Calculated properties

the reaction CHCCHCHC* → CCHCHCC* + H* on Al/Cu-terminated η2-CuAl(001) (axes b < c < a) by harmonic transition-state theory on optB88-vdW//rev-vdW-DF2 (remark: the same calculation in rev-vdW-DF2 missed its lab check on barriers) => log10(k$_{1}$/s⁻¹), forward step, T = 200 °C 1.8, log10(k$_{1}$/s⁻¹), forward step, T = 300 °C 3.9, log10(k$_{1}$/s⁻¹), forward step, T = 400 °C 5.3, log10(k$_{rev}$/s⁻¹) at 300 °C, per site at unit coverages 5.3
unsaturated bond on a Ge atom bonded to three O atoms, close to the interface of GeO$_{2}$ on Ge(110), distance from interface 2 into the amorphous GeO$_{2}$: 2.0 Å by r²SCAN (remark: one site in one model; shallow levels aren't counted) => most stable charge state over the full Ge bandgap 0.00 e
C DB (3 Si back-bonds) with B on the C site, Al$_{2}$O$_{3}$/4H-SiC(0001) near-interface, 1.1 Å deep in 4H-SiC, interface 2, C-face (000-1) 4H-SiC/Al$_{2}$O$_{3}$ by r²SCAN (remark: one site in one model; not checked against measurements) => passivation reaction energy (negative if exothermic) exchanging atoms with α-rhombohedral B and graphite (Fermi level at mid-gap of 4H-SiC) 1.50 eV
gas-phase conversion of AlF$_{3}$ to Al(PH$_{2}$)F$_{2}$ via protonolysis by PH$_{3}$ with release of HF by CCSD(T)//ωB97X-D3(BJ) (remark: the same calculation in ωB97M-V missed its lab check on activation energies; the saddle lies below the separated products) => ΔH‡(298 K) relative to separated reactants on the singlet surface 96.6 kJ/mol
wurtzite gallium mononitride, calcium substituting for gallium neighboring iron substituting for gallium, charge +1, spin 5/2, about Cs symmetry, nucleus: N with 3 Ga at 1.97 Å and 1 Ca at 2.31 Å, 5.3 Å from the atom with the most spin by r2SCAN on HSE06 geometries (remark: the ground state is unsure) => e²Qq/h (¹⁴N) 2.43 MHz, net spin within the atom's Voronoi cell 0.593 electrons
macedonite (lead(II) titanate), palladium substituting for titanium by r²SCAN (remark: this charge state isn't settled) => Bader charge of the Pd atom in charge state +2 1.55 e
bcc Mo symmetric tilt Σ9 (114)/[1-10] GB with Ga solute, Mo-site substitution at the site of greatest compression, GB area per solute 0.84 nm² by r²SCAN (remark: this method missed its lab check) => E$_{seg}$ relative to a substitutional site in bulk Mo (negative if bound) -0.81 eV
one Se atom on free-standing graphene with a six-atom hole (one ring) whose 6 rim atoms are replaced by O by transition-state theory on RPBE-D3(0) on r2SCAN+rVV10 geometries (remark: not checked against measurements; the atom probably desorbs more easily than it passes; assumes that the spin changes freely; rough, by a factor of ten or more; no tunnelling) => base-10 logarithm of the through-sheet barrier-crossing rate in s⁻¹ (from the landing position, 25 °C) -12.6, base-10 logarithm of the through-sheet barrier-crossing rate in s⁻¹ (from the landing position, 400 °C) 1.6